Computed values

CsRbSb₂S₄ (space group #5), neutral V_Sb (2-fold site), 32-atom cell
functional: hybrid DFT (HSE06)
remark: doubtful: a hybrid seldom loses a moment, so this one has probably kept a false state from its start
calculated largest gap near EF: 1.967 eV
calculated gap between the highest occupied and lowest unoccupied levels: 0.000 eV
net spin magnetic moment per cell: 0.000 Bohr magnetons
largest single-site spin moment (m_max): 0.000 Bohr magnetons

MnBiS2Cl (space group Pnma), (010) surface, 3.8 Å film
functional: DFT (r2SCAN)
remark: not the ground state
surface energy σ: 0.28 J m⁻²

Ca3PtZn8 (space group R-3m), neutral Ca vacancy (16-fold site), 48-atom cell, from the pure elements
functional: r2SCAN+SOC
remark: doubtful
defect formation enthalpy ΔHf: 1.84 eV

BaMg₂MnSe₄ (space group #63), neutral V_Se (next to 3 Mg and 1 Mn), 32-atom cell
functional: hybrid DFT (HSE06)
calculated largest gap near EF: 1.760 eV
calculated gap between the highest occupied and lowest unoccupied levels: 1.760 eV
net spin magnetic moment per cell: 0.000 Bohr magnetons
largest single-site spin moment (m_max): 4.601 Bohr magnetons

Ag₄Zn (space group #12), Pt_Ag, 1 in 24
functional: DFT (PBEsol)
energy of substitution: -0.35 eV

LaYBC2 (space group I4mm), neutral La vacancy, 25-atom cell, from the pure elements
functional: DFT (r2SCAN)
defect formation enthalpy ΔHf: 3.06 eV

Sr₂Ir, thin (110)-oriented layer, about 8 Å thick, with Co for the outermost Ir
functional: DFT (r2SCAN)
remark: doubtful: the cell isn't fully relaxed
workfunction: 2.73 eV

NiAu₄Ag (space group #123), neutral V_Au (next to 4 Ag and 8 Au), 24-atom cell
functional: DFT (r2SCAN)
average outward relaxation of the first-neighbor shell around the defect: -0.031 Å
largest host-atom relaxation distance: 0.051 Å